Calculated properties

r2SCAN+rVV10 gives the short-circuited Ru(0001)/Pca2_1-Hf₀.₅Zr₀.₅O₂(111)/Ru(0001) heterostructure (6 cation planes thick, ordered alloy, hcp Ru strained to fit the film, abrupt single-domain model, polarization counted from cubic fluorite, with 1 O removed for each outermost cation at its top interface, polarized toward the top interface, planes counted from the interface that the polarization points away from) (remark: not checked against measurements) an out-of-plane component of the cation–anion relative polar displacement for cation layer 1 of 0.13 Å, an out-of-plane component of the cation–anion relative polar displacement for cation layer 2 of 0.16 Å, an out-of-plane component of the cation–anion relative polar displacement for cation layer 3 of 0.15 Å, an out-of-plane component of the cation–anion relative polar displacement for cation layer 4 of 0.15 Å and an out-of-plane component of the cation–anion relative polar displacement for cation layer 5 of 0.14 Å. r2SCAN+rVV10 gives a hexagonal wurtzite Al₀.₆₇Sc₀.₃₃N(0001) slab between the C-terminated (111) surfaces of two TaC electrodes shorted together (8 cation layers thick, ordered alloy with zigzag minority-cation chains, rocksalt TaC strained to match the film, abrupt interfaces, single domain, layers numbered from the interface the polarization points away from) (remark: not checked against measurements) an out-of-plane component of the cation–anion relative polar displacement for cation layer 1 of 0.40 Å, an out-of-plane component of the cation–anion relative polar displacement for cation layer 2 of 0.53 Å, an out-of-plane component of the cation–anion relative polar displacement for cation layer 3 of 0.52 Å, an out-of-plane component of the cation–anion relative polar displacement for cation layer 4 of 0.51 Å, an out-of-plane component of the cation–anion relative polar displacement for cation layer 5 of 0.52 Å and an out-of-plane component of the cation–anion relative polar displacement for cation layer 6 of 0.52 Å. r2SCAN+rVV10 gives a shorted capacitor of tetragonal (P4mm) BaTiO3 (001) between Ag(001) electrodes (16 cation planes thick, ending in TiO2 below and BaO above, fcc Ag strained to fit the film, abrupt single-domain model, polarized toward the top interface, planes counted from the interface that the polarization points away from) (remark: not checked against measurements) an out-of-plane component of the cation–anion relative polar displacement for cation layer 1 of 0.17 Å, an out-of-plane component of the cation–anion relative polar displacement for cation layer 2 of 0.09 Å, an out-of-plane component of the cation–anion relative polar displacement for cation layer 3 of 0.16 Å, an out-of-plane component of the cation–anion relative polar displacement for cation layer 4 of 0.13 Å, an out-of-plane component of the cation–anion relative polar displacement for cation layer 5 of 0.15 Å and an out-of-plane component of the cation–anion relative polar displacement for cation layer 6 of 0.12 Å. r2SCAN+rVV10 predicts that a shorted capacitor of wurtzite Al0.67Sc0.33N (0001) between SrO-ended SrNbO3(001) electrodes (8 cation planes thick, ordered alloy with zigzag chains of the rarer cation, cubic perovskite SrNbO3 strained to fit the film, abrupt single-domain model, planes counted from the interface that the polarization points away from) (remark: not checked against measurements; an electrode reconstructed) has an out-of-plane component of the cation–anion relative polar displacement for cation layer 1 of 0.46 Å, an out-of-plane component of the cation–anion relative polar displacement for cation layer 2 of 0.38 Å, an out-of-plane component of the cation–anion relative polar displacement for cation layer 3 of 0.38 Å, an out-of-plane component of the cation–anion relative polar displacement for cation layer 4 of 0.38 Å, an out-of-plane component of the cation–anion relative polar displacement for cation layer 5 of 0.38 Å and an out-of-plane component of the cation–anion relative polar displacement for cation layer 6 of 0.37 Å. r2SCAN+rVV10 predicts that a shorted capacitor of wurtzite Al0.67Sc0.33N (0001) on Ti-ended TiN(111) and under Al(111) (8 cation planes thick, ordered alloy with zigzag chains of the rarer cation, rock-salt TiN and fcc Al strained to fit the film, abrupt single-domain model, polarized toward the top interface, planes counted from the interface that the polarization points away from) (remark: not checked against measurements; the bottom electrode is strained by up to 5.6%) has an out-of-plane component of the cation–anion relative polar displacement for cation layer 1 of 0.62 Å, an out-of-plane component of the cation–anion relative polar displacement for cation layer 2 of 0.51 Å, an out-of-plane component of the cation–anion relative polar displacement for cation layer 3 of 0.52 Å, an out-of-plane component of the cation–anion relative polar displacement for cation layer 4 of 0.52 Å, an out-of-plane component of the cation–anion relative polar displacement for cation layer 5 of 0.52 Å and an out-of-plane component of the cation–anion relative polar displacement for cation layer 6 of 0.52 Å. r2SCAN+rVV10 gives a shorted BaTiO₃-based FeCAP (P4mm phase, (001) orientation) with Pt(001) electrodes (17 cation planes thick, ending in TiO2, at -3% biaxial strain, fcc Pt strained to fit the film, abrupt single-domain model, planes counted from the interface that the polarization points away from) (remark: not checked against measurements) an out-of-plane component of the cation–anion relative polar displacement for cation layer 1 of 0.12 Å, an out-of-plane component of the cation–anion relative polar displacement for cation layer 2 of 0.23 Å, an out-of-plane component of the cation–anion relative polar displacement for cation layer 3 of 0.22 Å, an out-of-plane component of the cation–anion relative polar displacement for cation layer 4 of 0.22 Å, an out-of-plane component of the cation–anion relative polar displacement for cation layer 5 of 0.22 Å and an out-of-plane component of the cation–anion relative polar displacement for cation layer 6 of 0.22 Å. r2SCAN+rVV10 gives a short-circuited thin-film capacitor of (001)-oriented P4mm BaTiO₃ contacted by the SrO planes of two SrRuO₃(001) electrodes (tFE = 17 cation layers, TiO₂-terminated, film strain εxx = εyy = -2.2%, cubic perovskite SrRuO₃ strained to the FE lattice, sharp interfaces, single domain, layer index starting at the interface at the tail of P) (remark: not checked against measurements) an out-of-plane component of the cation–anion relative polar displacement for cation layer 1 of 0.15 Å, an out-of-plane component of the cation–anion relative polar displacement for cation layer 2 of 0.15 Å, an out-of-plane component of the cation–anion relative polar displacement for cation layer 3 of 0.15 Å, an out-of-plane component of the cation–anion relative polar displacement for cation layer 4 of 0.14 Å, an out-of-plane component of the cation–anion relative polar displacement for cation layer 5 of 0.16 Å and an out-of-plane component of the cation–anion relative polar displacement for cation layer 6 of 0.14 Å. r2SCAN+rVV10 predicts that wurtzite GaN(0001) sandwiched between short-circuited Co(0001) electrodes (8 cation planes thick, hcp Co strained to fit the film, abrupt single-domain model, planes counted from the interface that the polarization points away from) (remark: not checked against measurements; an electrode reconstructed) has an out-of-plane component of the cation–anion relative polar displacement for cation layer 1 of 0.66 Å, an out-of-plane component of the cation–anion relative polar displacement for cation layer 2 of 0.64 Å, an out-of-plane component of the cation–anion relative polar displacement for cation layer 3 of 0.64 Å, an out-of-plane component of the cation–anion relative polar displacement for cation layer 4 of 0.65 Å, an out-of-plane component of the cation–anion relative polar displacement for cation layer 5 of 0.65 Å and an out-of-plane component of the cation–anion relative polar displacement for cation layer 6 of 0.65 Å. r2SCAN+rVV10 predicts that a Pca2_1 ZrO₂(111) ferroelectric capacitor with V-terminated VN(111) electrodes under short-circuit boundary conditions (6 cation layers thick, rock-salt VN strained to match the film, abrupt interfaces, single domain, polarization referenced to cubic fluorite, layers numbered from the interface the polarization points away from) (remark: not checked against measurements; the electrode is strained by up to 6.5%; an electrode reconstructed; the film became distorted at an interface) has an out-of-plane component of the cation–anion relative polar displacement for cation layer 1 of 0.26 Å, an out-of-plane component of the cation–anion relative polar displacement for cation layer 2 of 0.19 Å, an out-of-plane component of the cation–anion relative polar displacement for cation layer 3 of 0.19 Å, an out-of-plane component of the cation–anion relative polar displacement for cation layer 4 of 0.19 Å, an out-of-plane component of the cation–anion relative polar displacement for cation layer 5 of 0.18 Å and an out-of-plane component of the cation–anion relative polar displacement for cation layer 6 of 0.11 Å. r2SCAN+rVV10 gives the short-circuited W(110)/Pca2_1-Hf₀.₅Zr₀.₅O₂(001)/W(110) heterostructure (8 cation planes thick, ordered alloy, bcc W strained to fit the film, abrupt single-domain model, polarization counted from cubic fluorite, with W in place of all the outermost cations and 1 O added for each outermost cation at its top interface, polarized away from the top interface, planes counted from the interface that the polarization points away from) (remark: not checked against measurements; the film became distorted at an interface) an out-of-plane component of the cation–anion relative polar displacement for cation layer 1 of -0.21 Å, an out-of-plane component of the cation–anion relative polar displacement for cation layer 2 of 0.25 Å, an out-of-plane component of the cation–anion relative polar displacement for cation layer 3 of 0.26 Å, an out-of-plane component of the cation–anion relative polar displacement for cation layer 4 of 0.27 Å, an out-of-plane component of the cation–anion relative polar displacement for cation layer 5 of 0.28 Å and an out-of-plane component of the cation–anion relative polar displacement for cation layer 6 of 0.28 Å. r2SCAN+rVV10 gives an MFM capacitor of tetragonal (P4mm) BaTiO₃ (001) with its Ir-terminated IrAl(001) top and bottom electrodes shorted (monodomain ferroelectric of 17 cation planes with BaO terminations, CsCl-type IrAl epitaxially strained to it, atomically sharp interfaces, planes counted from the interface with negative bound polarization charge) (remark: not checked against measurements; the electrode is strained by up to 6.2%) an out-of-plane component of the cation–anion relative polar displacement for cation layer 1 of 0.52 Å, an out-of-plane component of the cation–anion relative polar displacement for cation layer 2 of 0.17 Å, an out-of-plane component of the cation–anion relative polar displacement for cation layer 3 of 0.18 Å, an out-of-plane component of the cation–anion relative polar displacement for cation layer 4 of 0.18 Å, an out-of-plane component of the cation–anion relative polar displacement for cation layer 5 of 0.17 Å and an out-of-plane component of the cation–anion relative polar displacement for cation layer 6 of 0.17 Å. r2SCAN+rVV10 predicts that a slab of hexagonal wurtzite GaN(0001) in contact on both sides with the Zr-terminated surface of short-circuited ZrB₂(0001) electrodes (8 cation layers in the film, ZrB₂ (AlB₂ prototype) strained to the film's in-plane lattice, sharp-interface monodomain model, layers indexed from tail to head of P) (remark: not checked against measurements) has an out-of-plane component of the cation–anion relative polar displacement for cation layer 1 of 0.76 Å, an out-of-plane component of the cation–anion relative polar displacement for cation layer 2 of 0.67 Å, an out-of-plane component of the cation–anion relative polar displacement for cation layer 3 of 0.66 Å, an out-of-plane component of the cation–anion relative polar displacement for cation layer 4 of 0.66 Å, an out-of-plane component of the cation–anion relative polar displacement for cation layer 5 of 0.66 Å and an out-of-plane component of the cation–anion relative polar displacement for cation layer 6 of 0.66 Å. r2SCAN+rVV10 predicts that a shorted capacitor of tetragonal (P4mm) KNbO3 (001) between TiN(001) electrodes (17 cation planes thick, ending in NbO2, rock-salt TiN strained to fit the film, abrupt single-domain model, planes counted from the interface that the polarization points away from) (remark: not checked against measurements; the electrode is strained by up to 6.0%) has an out-of-plane component of the cation–anion relative polar displacement for cation layer 1 of 0.24 Å, an out-of-plane component of the cation–anion relative polar displacement for cation layer 2 of 0.15 Å, an out-of-plane component of the cation–anion relative polar displacement for cation layer 3 of 0.19 Å, an out-of-plane component of the cation–anion relative polar displacement for cation layer 4 of 0.12 Å, an out-of-plane component of the cation–anion relative polar displacement for cation layer 5 of 0.17 Å and an out-of-plane component of the cation–anion relative polar displacement for cation layer 6 of 0.10 Å. r2SCAN+rVV10 predicts that a shorted BaTiO₃-based FeCAP (P4mm phase, (001) orientation) with Ir(001) electrodes (17 cation planes thick, ending in BaO, fcc Ir strained to fit the film, abrupt single-domain model, planes counted from the interface that the polarization points away from) (remark: not checked against measurements) has an out-of-plane component of the cation–anion relative polar displacement for cation layer 1 of 0.52 Å, an out-of-plane component of the cation–anion relative polar displacement for cation layer 2 of 0.17 Å, an out-of-plane component of the cation–anion relative polar displacement for cation layer 3 of 0.18 Å, an out-of-plane component of the cation–anion relative polar displacement for cation layer 4 of 0.18 Å, an out-of-plane component of the cation–anion relative polar displacement for cation layer 5 of 0.17 Å and an out-of-plane component of the cation–anion relative polar displacement for cation layer 6 of 0.18 Å. r2SCAN+rVV10 predicts that a shorted PbTiO₃-based FeCAP (P4mm phase, (001) orientation) with Cr(001) electrodes (17 cation planes thick, ending in TiO2, bcc Cr strained to fit the film, abrupt single-domain model, planes counted from the interface that the polarization points away from) (remark: not checked against measurements) has an out-of-plane component of the cation–anion relative polar displacement for cation layer 1 of 0.32 Å, an out-of-plane component of the cation–anion relative polar displacement for cation layer 2 of 0.40 Å, an out-of-plane component of the cation–anion relative polar displacement for cation layer 3 of 0.30 Å, an out-of-plane component of the cation–anion relative polar displacement for cation layer 4 of 0.41 Å, an out-of-plane component of the cation–anion relative polar displacement for cation layer 5 of 0.30 Å and an out-of-plane component of the cation–anion relative polar displacement for cation layer 6 of 0.40 Å. r2SCAN+rVV10 gives a shorted KNbO₃-based FeCAP (P4mm phase, (001) orientation) with Pd(001) electrodes (16 cation planes thick, ending in NbO2 below and KO above, fcc Pd strained to fit the film, abrupt single-domain model, polarized toward the top interface, planes counted from the interface that the polarization points away from) (remark: not checked against measurements) an out-of-plane component of the cation–anion relative polar displacement for cation layer 1 of 0.10 Å, an out-of-plane component of the cation–anion relative polar displacement for cation layer 2 of 0.14 Å, an out-of-plane component of the cation–anion relative polar displacement for cation layer 3 of 0.18 Å, an out-of-plane component of the cation–anion relative polar displacement for cation layer 4 of 0.13 Å, an out-of-plane component of the cation–anion relative polar displacement for cation layer 5 of 0.18 Å and an out-of-plane component of the cation–anion relative polar displacement for cation layer 6 of 0.12 Å. r2SCAN+rVV10 predicts that a Pca2_1 HfO₂(111) ferroelectric capacitor with Si-terminated CoSi₂(111) electrodes under short-circuit boundary conditions (6 cation planes thick, fluorite-type CoSi2 strained to fit the film, abrupt single-domain model, polarization counted from cubic fluorite, planes counted from the interface that the polarization points away from) (remark: not checked against measurements; the electrode is strained by up to 5.3%) has an out-of-plane component of the cation–anion relative polar displacement for cation layer 1 of 0.14 Å, an out-of-plane component of the cation–anion relative polar displacement for cation layer 2 of 0.19 Å, an out-of-plane component of the cation–anion relative polar displacement for cation layer 3 of 0.18 Å, an out-of-plane component of the cation–anion relative polar displacement for cation layer 4 of 0.18 Å, an out-of-plane component of the cation–anion relative polar displacement for cation layer 5 of 0.18 Å and an out-of-plane component of the cation–anion relative polar displacement for cation layer 6 of 0.23 Å. r2SCAN+rVV10 gives a shorted capacitor of polar (Pca21) Hf0.5Zr0.5O2 (111) between Ir(111) electrodes (8 cation planes thick, ordered alloy, fcc Ir strained to fit the film, abrupt single-domain model, polarization counted from cubic fluorite, planes counted from the interface that the polarization points away from) (remark: not checked against measurements) an out-of-plane component of the cation–anion relative polar displacement for cation layer 1 of 0.13 Å, an out-of-plane component of the cation–anion relative polar displacement for cation layer 2 of 0.18 Å, an out-of-plane component of the cation–anion relative polar displacement for cation layer 3 of 0.17 Å, an out-of-plane component of the cation–anion relative polar displacement for cation layer 4 of 0.17 Å, an out-of-plane component of the cation–anion relative polar displacement for cation layer 5 of 0.17 Å and an out-of-plane component of the cation–anion relative polar displacement for cation layer 6 of 0.17 Å. r2SCAN+rVV10 predicts that the short-circuited Mo(110)/Pca2_1-Hf₀.₅Zr₀.₅O₂(001)/Mo(110) heterostructure (8 cation planes thick, ordered alloy, bcc Mo strained to fit the film, abrupt single-domain model, polarization counted from cubic fluorite, with W in place of all the outermost cations and 1 O added for each outermost cation at its top interface, polarized away from the top interface, planes counted from the interface that the polarization points away from) (remark: not checked against measurements; the film became distorted at an interface) has an out-of-plane component of the cation–anion relative polar displacement for cation layer 1 of -0.21 Å, an out-of-plane component of the cation–anion relative polar displacement for cation layer 2 of 0.23 Å, an out-of-plane component of the cation–anion relative polar displacement for cation layer 3 of 0.23 Å, an out-of-plane component of the cation–anion relative polar displacement for cation layer 4 of 0.25 Å, an out-of-plane component of the cation–anion relative polar displacement for cation layer 5 of 0.25 Å and an out-of-plane component of the cation–anion relative polar displacement for cation layer 6 of 0.26 Å. r2SCAN+rVV10 gives a shorted capacitor of tetragonal (P4mm) BaTiO3 (001) between VN(001) electrodes (17 cation planes thick, ending in BaO, rock-salt VN strained to fit the film, abrupt single-domain model, planes counted from the interface that the polarization points away from) (remark: not checked against measurements) an out-of-plane component of the cation–anion relative polar displacement for cation layer 1 of 0.61 Å, an out-of-plane component of the cation–anion relative polar displacement for cation layer 2 of 0.26 Å, an out-of-plane component of the cation–anion relative polar displacement for cation layer 3 of 0.22 Å, an out-of-plane component of the cation–anion relative polar displacement for cation layer 4 of 0.20 Å, an out-of-plane component of the cation–anion relative polar displacement for cation layer 5 of 0.17 Å and an out-of-plane component of the cation–anion relative polar displacement for cation layer 6 of 0.18 Å. r2SCAN+rVV10 predicts that a shorted capacitor of wurtzite GaN (0001) between Cu(111) electrodes (8 cation planes thick, fcc Cu strained to fit the film, abrupt single-domain model, planes counted from the interface that the polarization points away from) (remark: not checked against measurements) has an out-of-plane component of the cation–anion relative polar displacement for cation layer 1 of 0.65 Å, an out-of-plane component of the cation–anion relative polar displacement for cation layer 2 of 0.64 Å, an out-of-plane component of the cation–anion relative polar displacement for cation layer 3 of 0.64 Å, an out-of-plane component of the cation–anion relative polar displacement for cation layer 4 of 0.64 Å, an out-of-plane component of the cation–anion relative polar displacement for cation layer 5 of 0.64 Å and an out-of-plane component of the cation–anion relative polar displacement for cation layer 6 of 0.64 Å. r2SCAN+rVV10 predicts that a shorted MIM capacitor with a wurtzite AlN(0001) layer and SrMoO₃(001) electrodes (SrO termination) (8 cation planes thick, cubic perovskite SrMoO3 strained to fit the film, single domain, planes counted from the interface that the polarization points away from) (remark: not checked against measurements; an electrode reconstructed; an interface reacted) has an out-of-plane component of the cation–anion relative polar displacement for cation layer 1 of 0.87 Å, an out-of-plane component of the cation–anion relative polar displacement for cation layer 2 of 0.52 Å, an out-of-plane component of the cation–anion relative polar displacement for cation layer 3 of 0.52 Å, an out-of-plane component of the cation–anion relative polar displacement for cation layer 4 of 0.53 Å, an out-of-plane component of the cation–anion relative polar displacement for cation layer 5 of 0.52 Å and an out-of-plane component of the cation–anion relative polar displacement for cation layer 6 of 0.52 Å. r2SCAN+rVV10 predicts that a shorted capacitor of tetragonal (P4mm) KNbO3 (001) between Al(001) electrodes (17 cation planes thick, ending in NbO2, fcc Al strained to fit the film, abrupt single-domain model, planes counted from the interface that the polarization points away from) (remark: not checked against measurements) has an out-of-plane component of the cation–anion relative polar displacement for cation layer 1 of 0.28 Å, an out-of-plane component of the cation–anion relative polar displacement for cation layer 2 of 0.20 Å, an out-of-plane component of the cation–anion relative polar displacement for cation layer 3 of 0.21 Å, an out-of-plane component of the cation–anion relative polar displacement for cation layer 4 of 0.13 Å, an out-of-plane component of the cation–anion relative polar displacement for cation layer 5 of 0.18 Å and an out-of-plane component of the cation–anion relative polar displacement for cation layer 6 of 0.11 Å. r2SCAN+rVV10 gives a shorted PbTiO₃-based FeCAP (P4mm phase, (001) orientation) with Ag(001) electrodes (17 cation planes thick, ending in PbO, fcc Ag strained to fit the film, abrupt single-domain model, planes counted from the interface that the polarization points away from) (remark: not checked against measurements; the electrode is strained by up to 5.0%) an out-of-plane component of the cation–anion relative polar displacement for cation layer 1 of 0.32 Å, an out-of-plane component of the cation–anion relative polar displacement for cation layer 2 of 0.17 Å, an out-of-plane component of the cation–anion relative polar displacement for cation layer 3 of 0.31 Å, an out-of-plane component of the cation–anion relative polar displacement for cation layer 4 of 0.22 Å, an out-of-plane component of the cation–anion relative polar displacement for cation layer 5 of 0.29 Å and an out-of-plane component of the cation–anion relative polar displacement for cation layer 6 of 0.23 Å.